- cubic Ca3Al2Si3O12 (110) (Ia-3d): DFT-r2SCAN surface energy γ 1.57 J m-2
- orthorhombic AgSi2P3 (310) (Cmc21): DFT-r2SCAN (remark: may be polar) surface energy γ 0.56 J m-2
- tetragonal MgNiO2 (100) (P42/mmc): r²SCAN+U surface energy γ 1.13 J m-2
- cubic KBaHfWO6 (210) (F-43m): r²SCAN+rVV10 surface energy γ 1.73 J m-2
- Bi2FeCrO6 (R3), (0001) surface: DFT-r2SCAN surface energy γ 0.90 J m-2
- orthorhombic BaAg8 (011) (Cmcm): DFT-PBEsol surface energy γ 0.75 J m-2
- rhombohedral SbPo2Te2 (11-26) (R-3m): r²SCAN+rVV10 surface energy γ 0.26 J m-2
- TiVC2 (Pmmn), (102) surface: DFT-PBEsol surface energy γ 1.62 J m-2
- TlFeO3 (Pnma), (100) surface: r²SCAN+U surface energy γ 1.07 J m-2
- cubic LiSr6Mg23 (111) (Fm-3m): DFT-r2SCAN surface energy γ 0.66 J m-2
- BaCa4Ge2N6 (C2/m), (001) surface: DFT-r2SCAN (remark: may be polar) surface energy γ 1.55 J m-2
- monoclinic Hf6CN5 (131) (C2/m): DFT-r2SCAN surface energy γ 1.75 J m-2
- perovskite NaMnF3 (010): r²SCAN+U surface energy γ 0.53 J m-2
- AlTa3N4 (Pm-3m), (111) surface: DFT-r2SCAN surface energy γ 0.10 J m-2
- tetragonal KIr4O8 (130) (I4/m): DFT-PBEsol surface energy γ 1.23 J m-2
- stibnite Sb2S3 (101): r²SCAN+rVV10 surface energy γ 0.29 J m-2
- Ni3Zn3Ge4 (Im-3m), (110) surface, no spin: DFT-r2SCAN surface energy γ 1.16 J m-2
- CuZn2Au3Si2Te8 (P-4), (110) surface: DFT-r2SCAN (remark: may be polar) surface energy γ 0.28 J m-2
- cubic Sc2RuAl (110) (Fm-3m): DFT-r2SCAN surface energy γ 1.58 J m-2
- orthorhombic SrWON2 (011) (Pna21): DFT-r2SCAN (remark: may be polar) surface energy γ 2.77 J m-2
- Si2CTe (P-421m), (001) surface: DFT-r2SCAN surface energy γ 0.05 J m-2
- monoclinic Nb5TcNi2B6 (001) (Cm), no spin: DFT-r2SCAN surface energy γ 3.23 J m-2
- monoclinic YTa2O5N (10-1) (Pc): DFT-r2SCAN (remark: may be polar) surface energy γ 1.53 J m-2
- Cs2PbGe (R3), (3-1-21) surface: DFT-r2SCAN (remark: perhaps lowered by a distortion) surface energy γ 0.23 J m-2